- In5AuS8 (space group F-43m, No. 216): DFT (r2SCAN) net magnetic moment 0.00 μB per atom